Crystal & Space group & System & Theory & Remark & Result \\
\hline
a-In-Zn-O (In:Zn = 1:3) containing an H_i defect & - & charge +1, H bonded to an O whose Zn neighbours lie at 1.96, 2.10, 2.13 Å, next O at 1.93 Å from the H & r²SCAN & a learned potential made the glass; this method's wavenumbers just missed their lab check & ν_O-H (harmonic) 3389 cm-1; d(O–H) 0.981 angstrom; Bader charge of the hydrogen atom 0.59 e \\
decomposition of adsorbed Al(CH$_3$)$_3$Cl to adsorbed Al(CH$_3$)$_2$Cl and adsorbed CH$_3$ on Al/Co-terminated CoAl(110) & - & - & rev-vdW-DF2 & this method puts whole depositions too far uphill & reaction energy with each species adsorbed separately -1.09 eV \\
monoclinic Ga$_2$O$_3$ & - & V$_{\mathrm{Ga}}$, Ga site, CN = 4 (O), d$_{avg}$ = 1.84 Å, M = 3 μB (q = +2), 2 μB (q = +1) & r²SCAN & the same atoms are lower as another defect; the spin is unsure; one charge would lose its carrier to a band; one vibration describes it poorly; from an extrapolated curve; such values missed their lab check & Huang–Rhys factor on the q = +2 potential energy surface, starting from the q = +1 structure 42 \\
Pt & Fm$\bar{3}$m & free-standing (110) nanofilm (thickness 0.42 nm), thickness 3 ML, temperature 300 K, current direction [001] & r2SCAN on rescaled PBEsol geometries & not checked against measurements & ballistic Landauer conductance per width 7.79 G₀/nm; specific ballistic conductance G$_b$/A 1.44 ×10¹⁵ S/m²; Sharvin conductance per unit area relative to the bulk value 0.698; σ/σ$_{bulk}$ in the constant relaxation time approximation with τ = τ$_{bulk}$ 0.638; majority-spin ballistic conductance fraction G$_{maj}$/(G$_{maj}$ + G$_{min}$) 44 % \\
zinc-blende GaAs & F$\bar{4}$3m & (As$_{\mathrm{Ga}}$–V$_{\mathrm{Ga}}$) defect complex, lowest-energy configuration for each charge state & HSE & - & trap level E$_t$ − E$_v$ (0/-1) 0.31 eV; ∂(ε(0/-1) − E$_{VBM}$)/∂P -13 meV/GPa; shift per unit pressure of the (0/-1) trap depth measured from the conduction band edge, E$_C$ − E$_T$ 130 meV/GPa \\
host Hf-O bond close to the interface of an amorphous HfO$_2$ film on amorphous InGa$_3$Zn$_2$O$_8$ & - & 1.6 Å into the amorphous HfO2 from interface 2, total charge 0, reaction: Hf-O + H2 → Hf-H + H-O & r2SCAN + transition-state theory with a kT/h prefactor & one path at one site in one model; not checked against measurements & lg(k$_f$/s⁻¹), ZPE-corrected, at 125 °C 2.1; lg(k$_f$/s⁻¹), ZPE-corrected, at 400 °C 6.7; log10 of the ZPE-corrected reverse rate constant in s⁻¹ at 125 °C 10.4; log10 of the ZPE-corrected reverse rate constant in s⁻¹ at 400 °C 11.6 \\
amorphous InGaZnO_x (In/Ga/Zn molar ratio 2/2/1) & - & Ga atom (bonded to 6 O; 3.62 Å from the defect) at interstitial H (charge +1; as a hydroxyl; nearest metals In at 2.5 Å, In at 2.7 Å, In at 2.7 Å, In at 2.7 Å and Zn at 2.7 Å) & r²SCAN & such values missed their lab check; a learned potential made the glass; includes a lasting rearrangement of the glass & nuclear quadrupole coupling constant C_Q of ⁷¹Ga -9.2 MHz; EFG asymmetry parameter η 0.33 \\
Pd (111) surface, no adsorbates & - & etch step CCl4(g) → CCl3 (on 2 Pd) + Cl (on 3 Pd), where the CCl3 is held only through its Cl, with no bond from its C to the surface (CCl4 breaking its C-Cl bond), 1.05 nm² slab cell & r2SCAN+rVV10 & not checked against measurements; a barrierless path may exist; r2SCAN+rVV10's magnetism here may be an artefact & reaction barrier with respect to the adsorbed reactant 0.12 eV; transition-state energy relative to the separated reactants -0.91 eV; E$_a$,overall (largest rise from any state to a later one) 0.12 eV \\